First-principles data

We ran GGA-PBE on the (0 0 1) SnAuNi2 surface (Cmcm, orthorhombic) (slab thickness = 6.5 Å) and found that its density of states within about 0.2 eV of the Fermi energy is 0.660 states/eV per atom.

We ran GGA-PBE on the (1 0 0) W2Ti surface (C2/m, monoclinic) (slab thickness = 15.7 Å) and found that its density of states within about 0.2 eV of the Fermi energy is 1.098 states/eV per atom.

We ran GGA-PBEsol on the (1 0 0) ordered PtGe0.5Si0.5 surface (Pmma, orthorhombic) (slab thickness = 4.9 Å) and found that its density of states within about 0.2 eV of the Fermi energy is 0.177 states/eV per atom.

We ran RPBE on the (11-20) TaYC2 surface (R-3m, rhombohedral) (slab thickness = 4.9 Å) and found that its density of states within about 0.2 eV of the Fermi energy is 0.499 states/eV per atom.

When the (100) surface of CoNiSi4 (C2/m) (6.2 Å film) is calculated with r²SCAN (remark: doubtful), the density of states within about 0.2 eV of the Fermi energy is 0.219 states/eV per atom.

We ran DFT-LDA on CrCS (Pmn21, orthorhombic) (remark: doubtful: the cell's symmetry or starting geometry may have kept it from a lower structure) and found that its density of states within about 0.2 eV of the Fermi energy is 0.619 states/eV per atom.

When SnGe5 (P3m1) is calculated with GGA-PBEsol, the density of states within about 0.2 eV of the Fermi energy is 0.070 states/eV per atom.

We ran GGA-PBEsol on PdPtSi2 (P21/m, monoclinic) and found that its density of states within about 0.2 eV of the Fermi energy is 0.236 states/eV per atom.

We ran LDA (VWN) on 1T-VS2 and found that its density of states within about 0.2 eV of the Fermi energy is 0.730 states/eV per atom and its avg. Fermi velocity vF is 3.139 10⁵ m/s.

When the (0 1 0) Au3Pt surface (C2/m, monoclinic) (slab thickness = 5.7 Å) is calculated with GGA-PBEsol (remark: doubtful), the density of states within about 0.2 eV of the Fermi energy is 0.394 states/eV per atom.

We ran DFT-LDA on a free-standing 2D crystal of ordered Nb0.5Ta0.5O2 (Cm, monoclinic) (2L) and found that its density of states within about 0.2 eV of the Fermi energy is 0.518 states/eV per atom.

When the (11-20) TaTiCN surface (R3m, rhombohedral) (slab thickness = 7.7 Å) is calculated with r²SCAN (remark: doubtful), the density of states within about 0.2 eV of the Fermi energy is 0.367 states/eV per atom.

When a (1 1 0)-oriented surface of beta-brass (ZnCu) (slab thickness = 10.3 Å) is calculated with GGA-PBE, the density of states within about 0.2 eV of the Fermi energy is 0.304 states/eV per atom.

We ran GGA-PBE on the (10-10) NiCo2Si6 surface (P-3m1, trigonal) (slab thickness = 9.9 Å) (remark: doubtful) and found that its density of states within about 0.2 eV of the Fermi energy is 0.394 states/eV per atom.

We ran WC on the (0 0 1) NiSbSe surface (P213, cubic) (slab thickness = 6.0 Å) and found that its density of states within about 0.2 eV of the Fermi energy is 0.742 states/eV per atom.

When the (0 0 1) CoFe4 surface (I4/mmm, tetragonal) (slab thickness = 7.0 Å) is calculated with WC, the density of states within about 0.2 eV of the Fermi energy is 1.188 states/eV per atom, the spin polarization ratio near the Fermi energy is -67.61 % and the largest single-site spin moment (m_max) is 2.862 μB.